Simulation summary

GeTe(11-20) [R3m]/NdN(100) [Fm-3m] heterointerface
functional: r2SCAN+rVV10 with HSE06 band edges
remark: 4f levels left out
Ev(film) - Ev(substrate): 0.567 eV
Ec(film) - Ec(substrate): 0.777 eV

Pbcn BiVO4(010) on P42/nmc HfO2(001)
functional: r2SCAN+rVV10 with HSE06 band edges
Ev(film) - Ev(substrate): 0.452 eV
Ec(film) - Ec(substrate): -2.30 eV

PbS(110) [Fm-3m] covered by RbHoS2(10-14) [R-3m]
functional: r2SCAN+rVV10
work of separation W_sep: 0.503 J/m2
smallest cross-interface atomic separation: 2.91 Å
interface dipole: -0.568 eV

Ge0.875Sn0.125/Si0.5625Ge0.34375Sn0.09375 on Ge0.9Sn0.1(001)
functional: HSE06 + SOC
Ec(second layer) - Ec(first layer): -0.116 eV
Ev(first layer) - Ev(second layer): 0.360 eV
calculated band gap of the first layer: 0.280 eV
calculated band gap of the second layer: 0.525 eV

Ir3Tc/a-ZrO2
functional: r²SCAN
remark: a learned potential made the glass; this method failed a lab check: effective work function on HfO₂
effective work function: 4.67 eV

BN(110) [F-43m] covered by CaGa2As2(10-14) [R-3m]
functional: r2SCAN+rVV10
work of separation W_sep: 0.457 J/m2
smallest cross-interface atomic separation: 2.70 Å
interface dipole: -0.0777 eV

BaZrN2(001) [P4/nmm]/AlSb(110) [F-43m] heterointerface
functional: r2SCAN+rVV10 with HSE06 band edges
Ev(film) - Ev(substrate): 0.662 eV
Ec(film) - Ec(substrate): 1.09 eV

F-43m ZnTe(110) on P2/c InNbO4(110)
functional: r2SCAN+rVV10 with HSE06 band edges
Ev(film) - Ev(substrate): 2.74 eV
Ec(film) - Ec(substrate): -0.0945 eV

NiAl(111) [Pm-3m]/SrSb2O6(10-11) [P-31m]
functional: r2SCAN+rVV10 with HSE06 band edges
remark: this method failed a lab check: a barrier's change between two metals on one substrate
n-SBH: 1.08 eV
p-SBH: 3.77 eV

Pm-3m KMgF3(100) on Fd-3m Ge(100)
functional: r2SCAN+rVV10
work of separation W_sep: 0.512 J/m2
smallest cross-interface atomic separation: 2.54 Å
interface dipole: -0.898 eV

Al2O3(01-12) [R-3c] covered by TcP3(100) [Pnma]
functional: r2SCAN+rVV10
work of separation W_sep: 0.871 J/m2
smallest cross-interface atomic separation: 1.73 Å
interface dipole: 1.46 eV

Al(100) [Fm-3m]/La3TaO7(001) [Cmcm]
functional: r2SCAN+rVV10 with HSE06 band edges
remark: this method failed a lab check: a barrier's change between two metals on one substrate
n-SBH: 1.10 eV
p-SBH: 3.83 eV